Crystal	Symmetry	Method	Formation energy per atom [eV atom⁻¹]
CsLiMg2Bi2	P-3m1	DFT-r2SCAN	-0.56